First-principles data

Formula & Space group & Method & g(EF) [per eV per atom] \\
\hline
Ba2Sr2Pt3 & No. 12 & r2SCAN meta-GGA & 0.38 \\
CoVTe4 & No. 10 & r²SCAN+rVV10 & 0.62 \\
MgGa9Al2 & No. 123 & r2SCAN meta-GGA & 0.37 \\
Y3PtAu2 & No. 123 & r2SCAN meta-GGA & 0.63 \\
Ca5Mg4Zn & P4/mmm & r2SCAN meta-GGA & 0.74 \\
Y2Te5 & No. 63 & r²SCAN+rVV10 & 0.16 \\
Ca7Pt4Sn13 & P4/m & r2SCAN meta-GGA & 0.43 \\
Ca3UZr2N6 & C2/m & r2SCAN meta-GGA & 0.26 \\
quaternary Heusler TaFeCoAl & - & r2SCAN meta-GGA & 0.26 \\
Li6CdPb & No. 166 & r2SCAN meta-GGA & 0.33 \\
PdCuAgAu & No. 99 & r2SCAN meta-GGA & 0.27 \\
Ca4PdAu3 & No. 139 & r2SCAN meta-GGA & 0.60 \\
Yb7Co4InGe12 & No. 83 & r2SCAN meta-GGA & 0.80 \\
Cu2CdMnS4 & I-42m & r2SCAN meta-GGA & 0.36 \\
ZrCo2Zn & No. 225 & r2SCAN meta-GGA & 0.42 \\
Bi3SnSe6 & No. 11 & r²SCAN+rVV10 & 0.30 \\
orthorhombic triiron boride & - & r2SCAN meta-GGA & 0.43 \\
HfNi4B4 & No. 137 & r2SCAN meta-GGA & 0.44 \\
MgPd4Ag4 & No. 139 & r2SCAN meta-GGA & 0.30 \\
V5Te8 & No. 164 & r²SCAN+rVV10 & 0.68 \\
Rb4HgBr7 & C2/m & r²SCAN+rVV10 & 0.047 \\
Zr2Mn3Sn & No. 194 & r2SCAN meta-GGA & 0.52 \\
VWAl & No. 63 & r2SCAN meta-GGA & 0.37 \\
Ba2Pt2Au & No. 15 & r2SCAN meta-GGA & 0.29 \\
La2CoSi2 & No. 12 & r2SCAN meta-GGA & 0.35 \\
YSc2S2 & No. 166 & r2SCAN meta-GGA & 0.78 \\
U2RhIn8 & No. 123 & r2SCAN meta-GGA & 0.41 \\
HfTi5C3 & C2/m & r2SCAN meta-GGA & 0.60 \\
Ni6SnTe2 & No. 107 & r2SCAN meta-GGA & 0.56 \\
Y3PdPt8 & No. 160 & r2SCAN meta-GGA & 0.76 \\
PaSe5 & No. 63 & r²SCAN+rVV10 & 0.10 \\
BaCu3Rh4O12 & No. 204 & r²SCAN+U & 0.33 \\